Computed values

compound  space group  system  method  remark  result
GaAs  -  Mo at an interstitial site, net spin moment: 1 μB for charge +1, 0 μB for charge 0  HISS  this method missed its lab check  E(+/0) - E_VBM 1.10 eV; E_CBM - E(+/0) 0.61 eV
Ag  Fm-3m  free-standing 0.71 nm thick (111) film, 3 atomic layers, with 6.9 O atoms/nm² adsorbed in an ordered layer on the top face, 300 K, current along [1-21]  DFT-r2SCAN  not checked against measurements; magnetic here, unlike the bulk, perhaps spuriously  ballistic Landauer conductance per width 5.39 G₀/nm; Sharvin conductance per unit area 0.587 ×10¹⁵ S/m²; ballistic conductance per unit area relative to bulk 0.676; conductivity relative to bulk at the same constant relaxation time 0.398; majority-spin fraction of the ballistic conductance 56 %; ballistic conductance relative to the clean film along the same crystal direction 0.644
GaN  -  P replacing N neighboring Fe replacing Ga, charge 0, spin 5/2, about C3v symmetry, nucleus: Ga with 4 N at 1.93 to 1.96 Å, 2.94 Å from the atom with the most spin, mean of 3 alike  PBEsol on HSE06 geometries  -  ⁶⁹Ga quadrupolar coupling constant CQ -6.35 MHz; Voronoi spin population of the atom 0.012 electrons
pre-reaction complex of the gas-phase ligand exchange Mo(CH2CHCH2)4 + AlH3 → MoH(CH2CHCH2)3 + AlH2(CH2CHCH2)  -  in the singlet electronic state  ωB97M-V//ωB97X-D3(BJ)  not checked against measurements  relative enthalpy at 298 K (vs. separated reactants) -37.5 kJ mol⁻¹
zincblende SiC  -  Si-on-C antisite defect, net spin moment: 1 μB for charge +1, 0 μB for charge 0  DFT-HSE06  such values missed their lab check  reorganisation energy λ for q = +1, starting at the q = 0 equilibrium geometry 0.30 eV; Huang–Rhys factor S for relaxation in charge state +1 from the geometry of charge state 0 4.2; accepting-mode phonon energy ħΩ for charge state +1, along the +1/0 configuration coordinate 63 meV; reorganisation energy λ for q = 0, starting at the q = +1 equilibrium geometry 0.38 eV; Huang–Rhys factor S for relaxation in charge state 0 from the geometry of charge state +1 4.8; accepting-mode phonon energy ħΩ for charge state 0, along the +1/0 configuration coordinate 72 meV
a-InGaZnO (In:Ga:Zn = 1:3:6)  -  Zn atom (bonded to 5 O at 1.99 to 2.40 Å), sample 8, generated by quenching, no defect introduced  r²SCAN with semicore states  such values missed their lab check; a learned potential made the glass  C_Q(⁶⁷Zn) 9.7 MHz
monoclinic HfO2  P21/c  C on O's site next to La on Hf's site, on the O site with 3 Hf neighbours at a mean 2.08 Å, net spin 2 μB at charge +1 and 1 μB at charge 0, in a metastable form at charge 0  HISS  it has rearranged away from the named sites; one charge is never the lowest (negative U)  mass-weighted structural difference ΔQ = (Σ mi ΔR_i²)^½ between charge states +1 and 0 3.47 amu^½ Å; peak atomic displacement for the +1/0 charge-state pair 0.17 angstrom
Si0.5Ge0.5(100) with each dimer bearing OH at its Si end and H at its Ge end, on alternating sides from dimer to dimer along the row  -  band of the antisymmetric deformation of CH3 bonded to Si (6 modes per cell) at the reacting site after the step O-H* + SiMe3(NMe2) → O-SiMe3* + HNMe2, 1.2 nm² per periodic cell  DFT-PBEsol  not checked against measurements; one random arrangement of the alloy; the product may have lower forms; rough, from few k-points  in-plane IR intensity per cell (x + y) 120 km/mol
one C atom on free-standing pristine monolayer 1H-MoS2  -  -  RPBE-D3(0) on r²SCAN+rVV10 geometries  r2SCAN+rVV10 missed the one such barrier measured; bonds of the sheet break open; partly strain, at r2SCAN+rVV10's lattice constant  saddle-point energy for passage through the sheet relative to the isolated atom -1.66 eV
bare Ru(0001)  -  band of the C-H stretch of CH3 bonded to N (the 4th highest in wavenumber of 7 such; 5 modes per cell) at the reacting site after the step Ta(NMe2)5 → Ta(NMe2)4* + NMe2*, 1.0 nm² cell  r²SCAN+rVV10  such values missed their lab check in r2SCAN+rVV10; the product may have lower forms  harmonic vibrational frequency of the band's lowest mode 2942 cm-1; highest harmonic frequency in the band 2980 cm-1
MoO2Cl2* dissociation to MoO2Cl* + Cl* on Al/Mo(110) with 14.3 Al atoms/nm²  -  slab cell with a surface area of 1.12 nm²  RPBE//rev-vdW-DF2  it may split as it lands  activation barrier relative to the adsorbed reactant 0.28 eV
amorphous oxide of In and Ga in the atomic ratio 2:1  -  In atom (with a share of the trapped electrons; neighbours O at 2.09, 2.11, 2.14 and 2.45 Å; nearest metal In at 2.81 Å; 3.11 Å from the defect) at interstitial H (charge -1; as a hydroxyl; nearest metals Ga at 2.4 Å, In at 2.6 Å, Ga at 2.8 Å, In at 3.0 Å and In at 3.1 Å)  DFT-r2SCAN  a learned potential made the glass; metals trap two of the electrons, and in HSE06 such forms are almost never as stable as charge +1  s-electron gain inside the atomic sphere vs. the same atom with no defect 0.12
polar Pca2₁ phase of HfO2 with 6.25 cat.% Nd and compensating vacancies on 1.56% of O sites  -  -2% biaxial strain relative to the polar phase's (111) plane, lowest-energy orientation for this phase, one Hf30Nd2O63 SQS cell  r²SCAN+rVV10  not checked against measurements  energy above the polar Pca2_1 film -0.9 meV per formula unit
anatase TiO2 (I41/amd) with a 0.781% Cl fraction on the O sublattice (4.6×10²⁰ cm⁻³)  -  neutral dopants in periodic images, cell of undoped host at r2SCAN, Cs, no SOC  TASK on r²SCAN geometries  not checked against measurements; another form is close in energy, and other methods may prefer it  EF − EC 0.193 eV
gas-phase reaction Hf(CH3)2Cp2 + HOSiH2OSiH2OH → Hf(OSiH2OSiH2OH)(CH3)2Cp + CpH  -  path: direct proton transfer from the second OH; second reactant: a molecular model of a pair of neighbouring silanols; surface modeled: silica  ωB97X-D3(BJ)  -  ΔSTS (298 K, 1 bar, singlet, step 1 of 2, vs. separated reactants) -224.3 J/(mol K); ZPE correction to the TS enthalpy relative to the isolated reactants (singlet surface, step 1 of 2) -6.9 kJ mol⁻¹
gas-phase dissociation WO2H(OiPr) → WO2H + OiPr  -  -  CCSD(T)//ωB97X-D3(BJ)  not checked against measurements; some of this molecule's thresholds have a large triples correction  dissociation energy at 0 K 5.21 eV
gaseous Y(NH2)(OiPr)2  -  name: amidodiisopropoxoyttrium  binary-encounter-Bethe (BEB) theory on G0W0 levels//ωB97X-D3(BJ)  not checked against measurements  electron-impact total ionization cross section (TICS) at 70 eV 29.4 Å²; electron-impact total ionization cross section (TICS) at 100 eV 28.8 Å²; electron-impact total ionization cross section (TICS) at 200 eV 23.0 Å²; electron-impact total ionization cross section (TICS) at 500 eV 13.6 Å²; electron-impact total ionization cross section (TICS) at 1000 eV 8.26 Å²
F_O-doped rutile-type GeO2 (P42/mnm) at 2.08% O-site occupancy (1.5×10^21 cm^-3)  -  periodic dopants in charge state q = 0, undoped lattice parameters from r2SCAN, w/o SOC  HSE06 on r²SCAN geometries  not checked against measurements  rigid-band Fermi level above the CBM of the pristine host at the same electron density 1.302 eV; D(EF) for rigid bands of the pure host at matched electron density 2.2e+21 per eV per cm³
a 4-atom Nb cluster on bare Ge(100), with buckled dimers (p(2×2))  -  lowest form found, unreacted with the surface  HSE06+D3(BJ)//r²SCAN+rVV10  the same calculation in r2SCAN+rVV10 missed its lab check; may include a change of the surface itself; an atom lies within the surface; the flat form isn't level  binding energy per atom relative to isolated adatoms (positive = bound) 0.57 eV
alpha-Al2O3  R-3c  Mo replacing Al, net spin moment: 1 μB for charge -2, 0 μB for charge -3  DFT-HSE06  -  E(2-/3-) - E_VBM 7.92 eV; E_CBM - E(2-/3-) 0.19 eV
interstitial H near the interface of HfO2/SiO2 on Si(110)  -  6.5 Å into the Si from interface 1, the upper (110) face of Si against SiO2, bonded to 2 Si at charge +1, bonded to 1 Si at charge -1  DFT-HSE06  one site in one model; this method missed its lab check  effective correlation energy U (negative for negative-U behavior), charge state 0 -0.40 eV
the second intermediate in the aqueous cleavage of the Si-N bond of Si(NHSiH3)(NH2)2-NH2 (a cluster model of silicon nitride) by H3PO4  -  3 further explicit waters, etchant at 1 mol/L, associative path; at this point: adduct  B3LYP-D4/C-PCM  -  Si–N distance to the leaving group 1.756 angstrom; Si-O bond length (entering group) 1.879 angstrom
Al0.75Sc0.25N (wurtzite), O content 6.25% of anion sites, compensating cation vacancies 2.08% of cation sites  -  (0001) film, 0% biaxial strain, Al35Sc12N45O3 SQS cell, homogeneous polarization switching via the h-BN-like structure  DFT-PBEsol  not checked against measurements  activation barrier for ferroelectric switching 241.8 meV per formula unit; relative energy of the reversed state (initial state = 0, dopants not redistributed) 9.2 meV per formula unit
amorphous InGaZnO4 of low density (5.24 g/cm³)  -  O atom (bonded to 2 In and 1 Zn; to 1 In and 2 Zn without the defect; 2.77 Å from the defect) at an O vacancy with one H 3.7 Å away (charge -1; as H on metal; the missing O was bonded to 1 In and 2 Zn; the metals nearest to the vacant site are In at 1.7 Å, Zn at 1.8 Å, Zn at 1.9 Å, Zn at 2.5 Å and Zn at 3.2 Å)  LAK on r²SCAN geometries  such values missed their lab check; a learned potential made the glass; metals trap two of the electrons, and in HSE06 such forms are almost never as stable as charge +1  ¹⁷O quadrupolar coupling constant C_Q 5.72 MHz
amorphous SiO2 surface with 4.1 OH groups per square nanometer  -  reaction O-H* + Ta(NMe2)5 → O-Ta(NMe2)4* + HNMe2 (first ligand exchange), A_cell = 1.45 nm²  HSE06-D3(BJ)//r²SCAN+rVV10  not checked against measurements; one patch of a glass that a learned potential made  adsorption energy prior to reaction (negative values indicate binding) -1.28 eV; ΔE_rxn (separated reactants → separated products) -1.65 eV; overall reaction energy at the most favourable site found (isolated reactants → isolated products) -2.12 eV; reaction energy ΔE from non-interacting reactants to adsorbed products, desorption not included -1.86 eV; energy change on desorption of the product molecule (adsorbed → gas) 0.21 eV
Ba-doped, O-deficient tetragonal Hf0.25Zr0.75O2 (P42/nmc) with Ba on 3.12% of cation sites and compensating vacancies on 1.56% of O sites  -  fully relaxed, single Zr24Hf7BaO63 SQS  DFT-PBEsol  not checked against measurements  smallest pseudocubic lattice constant 5.096 angstrom; bpc (apc ≤ bpc ≤ cpc) 5.102 angstrom; long-axis lattice parameter of the pseudocubic cell 5.172 angstrom
Zn2SnO4 (P4122) with Al at 1.5×10²¹ cm⁻³ on 6.25% of Zn sites  -  periodic supercell, dopant charge state q = 0, site next to 6 O, undoped r2SCAN cell parameters, site point group 2, SOC not included  DFT-r2SCAN  not checked against measurements  EF − EC 1.360 eV
2-atom Re cluster on the Ta(110) surface  -  most stable configuration found, no reaction with the surface  RPBE  the same calculation in r2SCAN+rVV10 missed its lab check  binding energy per atom relative to isolated adatoms (positive = bound) -0.09 eV; energy to remove one atom from the cluster as an isolated adatom -0.18 eV; formation energy per atom with respect to bulk metal 0.82 eV; mean adsorption energy per atom relative to free atoms (positive = exothermic) 6.22 eV
MgO  -  Ni replacing Mg, net spin moment: 0 μB for charge +2, 1 μB for charge +1  DFT-HSE06  -  E(2+/+) - E_VBM 0.59 eV; E_CBM - E(2+/+) 5.95 eV
bare AlN(10-10)  -  F atom (bonded to B) of intact adsorbed BF3, coverage 1.08 per nm²  HSE06 ΔSCF on r²SCAN+rVV10 geometries  its lab check passed, but had no case like this; at best metastable, as a reacted form is lower; a bond of the surface opens  F 1s core ionization energy (relative to the vacuum level of the surface with no adsorbate, calibrated using one experimental peak) 690.94 eV
amorphous oxide of Ga and Zn in the atomic ratio 5:1  -  H atom (of a hydroxyl; nearest O at 0.981 and 1.89 Å; its O has Ga at 2.03 Å (which has 4 O), Ga at 2.10 Å (5 O), Zn at 2.36 Å (5 O)) at interstitial H (charge +1; as a hydroxyl; nearest metals Ga at 2.4 Å, Ga at 2.4 Å, Ga at 2.5 Å, Ga at 2.9 Å and Zn at 3.1 Å)  HSE06 on r²SCAN geometries  such values missed their lab check, which had only other elements; a learned potential made the glass  C_Q (e²qQ/h) of ²H 0.248 MHz; EFG asymmetry parameter η 0.11
H3PO4-induced Si–O scission of Si(OH)3-OSi(NH2)3 (SiON cluster model) in water  -  explicit solvation by 3 further H2O, 1 mol dm⁻³ etchant, by an associative mechanism  LC-ωPBE-D3(BJ)/SMD//B3LYP-D4  this method missed its lab check  free energy of activation ΔG_act (25 °C, max. rise from reactants or any prior minimum) 61.7 kJ mol⁻¹; per-bond log10 TST rate (rate in s⁻¹) for 1 M etchant at T = 25 °C 2.0